Q: What does HSE06 give for Cs4Cd3Te7 in Cm?
A: The calculated Eg (direct) is 1.07 eV and the bandgap calculated with spin–orbit coupling (SOC) is 0.97 eV.

Task: estimate the HSE06 result for TmHO in R-3m (remark: 4f levels left out).
Answer: calculated Eg (direct) 5.02 eV and bandgap calculated with spin–orbit coupling (SOC) 4.07 eV

Task: estimate the HSE06 result for BaLaLuTiO6 in Pc.
Answer: calculated Eg (direct) 4.63 eV

Q: What does HSE06 give for AlNaTe₂ in P-1?
A: The calculated Eg (direct) is 2.73 eV.

Q: What does HSE06 give for RuMgGdB₆ in Pbam?
A: The calculated Eg (direct) is 0.64 eV.

Task: estimate the HSE06 result for BaIn2Se2 in R-3m.
Answer: calculated Eg (direct) 1.42 eV and bandgap calculated with spin–orbit coupling (SOC) 1.19 eV

Q: What does HSE06 give for zirconium molybdate (ZrMo₂O₈) in C2/m?
A: The calculated Eg (direct) is 4.37 eV.

Task: estimate the HSE06 result for LaAgO2 in P63/mmc.
Answer: calculated Eg (direct) 4.30 eV

Task: estimate the HSE06 result for gadolinium borate (GdBO₃) in R-3c.
Answer: calculated Eg (direct) 6.85 eV and bandgap calculated with spin–orbit coupling (SOC) 6.51 eV

Q: What does r²SCAN give for MgPtO3 in R-3?
A: The calculated Eg (direct) is 2.62 eV.

Q: What does HSE06 give for lithium vanadium disulfide (LiVS₂) in P6₃/mmc?
A: The calculated Eg (direct) is 1.48 eV.

Q: What does HSE06 give for WMgC₂ in I-42d?
A: The calculated Eg (direct) is 1.26 eV, the ρ_calc is 6.88 g/cm^3 and the decomposition energy (negative if stable) is 515 meV/atom.

Task: estimate the r²SCAN0 result for CaWO4 in I41/amd.
Answer: calculated Eg (direct) 7.25 eV, ρ_calc 5.36 g/cm^3 and decomposition energy (negative if stable) 59 meV/atom
In experiments on CaWO4 (scheelite, I41/a), the density is 6.06 g/cm³ (298 K).

Task: estimate the r²SCAN+U result for In₄MnCdO₈ in F-43m.
Answer: calculated Eg (direct) 1.34 eV and bandgap calculated with spin–orbit coupling (SOC) 1.25 eV

Q: What does r²SCANh give for LiHfO(AsO4) in Pnma?
A: The calculated Eg (direct) is 5.63 eV, the ρ_calc is 5.66 g/cm^3 and the decomposition energy (negative if stable) is 39 meV/atom.

Task: estimate the HSE06 result for W₂AlLiSi₃N₈ in P2₁/m.
Answer: calculated Eg (direct) 2.72 eV and bandgap calculated with spin–orbit coupling (SOC) 2.63 eV